A neutral S atom on C's site in H-covered 3C-SiC(001) 2×1 surface (A = 1.52 nm² per surface cell) was studied in HSE06-D3(BJ)//r²SCAN+rVV10 (remark: r2SCAN+rVV10 missed its lab check; its electronic state is in doubt), where its energy change on moving the substituent from the eighth atomic layer to the second (negative if favourable) equals -0.19 eV, its segregation energy from the eighth atomic layer to the fourth atomic layer (between the dimer rows) (negative if favourable) equals 0.00 eV, its segregation energy from the eighth atomic layer to the fourth atomic layer (under a dimer row) (negative if favourable) equals 0.55 eV and its ΔE_seg from layer 8 to layer 6 (negative values favour segregation) equals 0.14 eV.